Computed values

We ran PET-OMAD-S (machine-learned potential) on Ir2Cu3Al3 (No. 187) and found that its formation energy is -0.31 eV/atom.
We ran MS2 on Mn2Ni4HgSi (R-3m) and found that its density of states within about 0.2 eV of the Fermi level is 0.620 states/eV per atom, its spin polarisation near the Fermi level is -27.37 % and its largest spin moment on one atom is 3.576 μB.
We ran r2SCAN on 2H-silicon carbide (No. 186) ((0001) in-plane biaxial strain of -1.5%) and found that its lattice constant a is 3.029 Å, its lattice constant c is 5.062 Å, its density is 3.311 g/cm³, its mean distance to the nearest neighbour is 1.862 Å, its shortest distance from C to its first shell of neighbours is 1.862 Å and its longest distance from C to its first shell of neighbours is 1.893 Å. Experimentally, unstrained SiC (2H wurtzite, P63mc) has a density of 3.2 g/cm³ (single crystal, X-ray density, X-ray diffraction). Experimentally, unstrained SiC (α, wurtzite, P63mc) has a = 3.081, c = 5.039 Å.
When ordered W0.75Mo0.25S0.5Se1.5 (No. 6) (+4.5% axial strain along [010] at fixed cross-section) is calculated with PBE+D3(BJ), the calculated band gap is 0.71 eV.
When HfMoO5 (No. 107) is calculated with PBEsol, the lattice constant a is 5.255 Å, the lattice constant c is 9.619 Å, the density is 4.432 g/cm³ and the mean distance to the nearest neighbour is 1.855 Å.
When ordered Si0.5Ge0.5 (No. 119) ((001) in-plane biaxial strain of -2.4%) is calculated with PBE, the volume is 21.8 Å³/atom.
We ran PBEsol on PbSrFeBiO6 (No. 216) (remark: not the ground state) and found that its volume is 13.4 Å³/atom.
We ran WC on PbSnNb2O6 (No. 123) and found that its density of states within about 0.2 eV of the Fermi level is 0.411 states/eV per atom.
We ran PBEsol on an ultrathin sheet of ZrTe2 (zirconium ditelluride) (+6% in-plane biaxial strain) (remark: doubtful: the gap is so narrow that the bands may be crossed or inverted) and found that its calculated band gap is 0.03 eV.
We ran PBE on MnCrAsCl (No. 156) (P = 4 GPa) and found that its density of states within about 0.2 eV of the Fermi level is 0.459 states/eV per atom, its mean Fermi velocity is 2.382 10⁵ m/s, its spin polarisation near the Fermi level is -12.09 % and its largest spin moment on one atom is 3.993 μB.
We ran SCAN on CaRhO2S (No. 123) (remark: doubtful: it includes the strain energy of another functional's geometry) and found that its formation energy is -1.29 eV/atom.
When Hf2GeO6 (No. 164) is calculated with MACE-MPA-0 (machine-learned potential), the bulk modulus is 232 GPa.
When ordered CdSn0.5Ge0.5O3 (No. 146) (in the unit cell of Zn2SnGeO6) is calculated with PBE (remark: doubtful), the hole mass (harmonic mean over directions) is 1.892 m_e.
We ran GFN1-xTB (tight binding) on brookite (titanium dioxide) (-2% [001] uniaxial strain) (remark: doubtful) and found that its electron effective mass is 2.79 m_e. Experimentally, unstrained TiO2 (anatase, I41/amd) has an electron mass of 1 m_e (single crystal).
We ran revPBE+D3(BJ) on ordered CdSe0.25S0.75 (No. 215) and found that its volume is 25.5 Å³/atom.
We ran GFN1-xTB (tight binding) on PdNi3Si4 (No. 6) ((001) in-plane biaxial strain of +3%) (remark: doubtful: it relaxed to a cell whose proportions differ from the given one's by over 8%) and found that its volume is 14.7 Å³/atom.
When CuP2BiSe6 (No. 163) (-1.5% [11-20] uniaxial strain) is calculated with PBE+D3(BJ), the mean transverse strain is 0.554 %.
We ran LDA on TlAl7 (No. 166) and found that its volume is 17.7 Å³/atom.
When beta-yttrium disilicate is calculated with rev-vdW-DF2, the electron effective mass is 0.53 m_e.
When GeCoSi (No. 216) is calculated with SevenNet-0 (machine-learned potential) (remark: without LO-TO splitting), the highest zone-center phonon is 266 cm-1.
When Cu2CdSnO4 (No. 12) ((100) in-plane biaxial strain of -2.4%) is calculated with PBE+D3, the energy relative to the unstrained cell is 8.360 meV/atom and the mean in-plane stress, positive in tension is -4.008 GPa.
When an ultrathin sheet of MoReTe4 is calculated with PBE, the density of states within about 0.2 eV of the Fermi level is 0.363 states/eV per atom.
When ordered SnSe0.2Te0.8 (No. 12) is calculated with PBE, the volume is 31.8 Å³/atom.
We ran PBE+D4 on ordered Ga0.75Al0.25P0.25As0.75 (No. 160) (ε_biax = +2% in the (0001) plane, all other strains zero) and found that its hole mass (harmonic mean over directions) is 0.120 m_e.
We ran AM05 on Ag2PdSnO4 (I-4m2) and found that its density of states within about 0.2 eV of the Fermi level is 0.317 states/eV per atom.
We ran PET-OMat-S (machine-learned potential) on ScGa2PO7 (Cm) (-1.5% uniaxial strain along [010]) and found that its volume is 12.1 Å³/atom.
When Cs3YBr6 (No. 225) is calculated with r2SCAN, the calculated smallest direct gap is 4.770 eV.
When Ti4NbN5 (R-3m) (+1.5% uniaxial strain along [0001]) is calculated with SevenNet-0 (machine-learned potential), the energy relative to the unstrained cell is 1.363 meV/atom and the uniaxial stress, positive in tension is 2.995 GPa.
We ran HSE06 on ordered CdS0.25Se0.5Te0.25 (No. 6) ((010) in-plane biaxial strain of +2.25%) and found that its calculated smallest direct gap is 1.128 eV.
When ordered InGa0.5Al0.5S3 (No. 146) is calculated with SevenNet-0 (machine-learned potential), the shear modulus (Hill average) is 15.46 GPa, the Young's modulus (Hill average) is 43.21 GPa, the elastic constant C11 is 113.4 GPa, the elastic constant C12 is 72.85 GPa, the elastic constant C13 is 43.24 GPa and the elastic constant C33 is 95.65 GPa.
When Li3LaPBi (No. 156) is calculated with SevenNet-0 (machine-learned potential), the bulk modulus is 48 GPa.
We ran PBEsol on Cu3Se2 (No. 113) ((001) in-plane biaxial strain of +0.75%) and found that its density of states within about 0.2 eV of the Fermi level is 0.835 states/eV per atom, its energy relative to the unstrained cell is 0.451 meV/atom and its mean in-plane stress, positive in tension is 0.524 GPa.